According to PBEsol, SnCSi2Se8 (P3m1, trigonal) has a mass density of 2.326 g/cc, an average distance from each atom to its closest neighbor of 2.145 Å, an a-axis length of 7.051 Å, a length of lattice vector c of 13.57 Å and an average distance from the Se site to the atoms in its nearest-neighbour shell of 2.170 Å.
According to PBE, TiTa3Si4 (Pm-3m, cubic) has a mass density of 8.581 g/cc, an average distance from each atom to its closest neighbor of 2.572 Å, an a-axis length of 5.143 Å and a mean Si-site bond distance (CN = 6) of 2.572 Å.
At the PBE level, In4Ag (I4/mmm, tetragonal) shows a mass density of 7.526 g/cc, an average distance from each atom to its closest neighbor of 3.174 Å, an a-axis length of 3.386 Å, a length of lattice vector c of 21.83 Å and a mean Ag-site bond distance (CN = 8) of 3.038 Å.
According to PBEsol, FeAsO3 (R3m, rhombohedral) (remark: not the ground state) has a mass density of 4.535 g/cc, an average distance from each atom to its closest neighbor of 1.845 Å, an a-axis length of 5.549 Å, a length of lattice vector c of 7.364 Å and a mean Fe-site bond distance (CN = 6) of 2.067 Å.
At the PBEsol level, titanium orthosilicate (TiSiO4) (F-43m, cubic) shows a mass density of 1.880 g/cc and an average distance from each atom to its closest neighbor of 1.655 Å.
According to PBE, PdIrSc (Imma, orthorhombic) has a mass density of 11.11 g/cc, an average distance from each atom to its closest neighbor of 2.761 Å, an a-axis length of 5.175 Å, a lattice parameter b of 5.275 Å, a length of lattice vector c of 7.524 Å and a mean Ir-site bond distance (CN = 6) of 2.637 Å.
At the PBEsol level, Sc3SnC (Pm-3m) shows a mass density of 4.890 g/cc, an average distance from each atom to its closest neighbor of 2.428 Å, an a-axis length of 4.484 Å and a mean Sn-site bond distance (CN = 12) of 3.171 Å. Experimentally, it has a = 4.516 Å (cubic antiperovskite).
At the PBE level, WZrNa2Cl6 (P-3m1, trigonal) shows a mass density of 3.406 g/cc, an average distance from each atom to its closest neighbor of 2.618 Å, an a-axis length of 7.555 Å, a length of lattice vector c of 5.264 Å and a mean Na-site bond distance (CN = 12) of 3.617 Å.
According to PBE, Cs2Sr2Cl3I3 (P-4m2) has a mass density of 3.336 g/cc, an average distance from each atom to its closest neighbor of 3.234 Å, an a-axis length of 6.129 Å, a length of lattice vector c of 12.29 Å and a mean Sr-site bond distance (CN = 6) of 3.080 Å.
According to LDA, LaNbO4 (P-4m2) has a mass density of 6.813 g/cc, an average distance from each atom to its closest neighbor of 2.146 Å, an a-axis length of 3.581 Å, a length of lattice vector c of 5.623 Å and a mean La-site bond distance (CN = 4) of 2.272 Å. When LaNbO4 (monoclinic, C2/c) is measured, the density is 5.906 g/cm³ (powder, X-ray density, XRD unit cell).
According to PBE+D3(BJ), AsSbSTe2 (R3m, rhombohedral) has a mass density of 6.072 g/cc, an average distance from each atom to its closest neighbor of 2.831 Å, an a-axis length of 4.017 Å, a length of lattice vector c of 28.42 Å and a mean As-site bond distance (CN = 6) of 2.789 Å.
At the PBEsol level, In3PSb2 (P3m1, trigonal) shows a mass density of 5.449 g/cc, an average distance from each atom to its closest neighbor of 2.682 Å, an a-axis length of 4.459 Å, a length of lattice vector c of 10.96 Å and a mean P-site bond distance (CN = 4) of 2.638 Å.